Q: What does GGA-PBEsol give for the band of the wag of CH2 bonded to C and N (one mode per cell) at the reacting site before the step O-Hf(NEtMe)(OH)2* + H2O → O-Hf(OH)3* + HNEtMe (earlier: Hf(NEtMe)4 binds at O-H and loses NEtMe as HNEtMe, then H2O replaces the grafted group's NEtMe with OH, releasing HNEtMe (twice)) on hydroxylated α-cristobalite SiO2(101) (single silanols, 4.9 OH/nm²) (cell area 1.6 nm²) (remark: not checked against measurements)?
A: The infrared intensity (per cell, field normal to the surface) is 5.7 km/mol.